Computed values

| Formula | Space group | Case | Method | Remark | Result |
|---|---|---|---|---|---|
| c-indium oxide | - | beryllium incorporated on the indium sublattice (Be_In), most stable configuration of each charge state | r2SCAN | not checked against measurements | V_rel (q = -1, EF = VBM) -6.4 Å³; relaxation volume in charge state -1 with the Fermi level at the conduction band minimum -11.8 Å³; lowest (most negative or least positive) strain derivative of the formation energy among defect orientations, (001) biaxial tension, charge state -1, Fermi level at the valence band maximum 41 meV/%; (dE_f/dε_∥)_max over orientations, (001) biaxial strain, tension positive, q = -1, EF = E_VBM 98 meV/%; strain sensitivity of the defect formation energy under [110] uniaxial tensile stress, signed minimum over orientations (q = -1, Fermi level at VBM) -22 meV/%; strain coefficient of the formation energy (tension positive) for uniaxial loading along [110] with free lateral relaxation, most positive over orientations, charge -1, Fermi level at EV 88 meV/% |
| AlH2(hfac) adsorbed on the Rh(111) surface | - | hfac: hexafluoroacetylacetonate | RPBE//rev-vdW-DF2 | the same calculation in rev-vdW-DF2 missed its lab check on binding energies; some starts fell apart, so it may be short-lived | harmonic free energy of adsorption at 10 Pa and 200 °C 0.71 eV; harmonic free energy of adsorption at 10 Pa and 300 °C 1.03 eV; harmonic free energy of adsorption at 10 Pa and 400 °C 1.35 eV |
| 2H-tungsten diselenide | P6_3/mmc | fluorine incorporated on the selenium sublattice (F_Se), growth conditions chosen to minimise the dopant's formation energy, chemical potentials of -3.4 eV (F) and -0.92 eV (Se) referenced to the elements | r2SCAN+rVV10 with HSE06 band edges | not checked against measurements | ΔEf(q = +1) with the Fermi energy at the VBM 1.21 eV; ΔEf(q = 0) with the Fermi energy at the VBM 2.07 eV; ΔEf(q = -1) with the Fermi energy at the VBM 3.42 eV; formation energy with the Fermi level at midgap 1.96 eV |
| zinc blende silicon carbide | - | nickel incorporated on the silicon sublattice (Ni_Si), total magnetic moment 0 μB for q = +2 and 1 μB for q = +1 | DD-r2SCAN | such values missed their lab check | 0 K emission peak width (FWHM) for capture of a CBM electron by the +2 charge state 0.34 eV |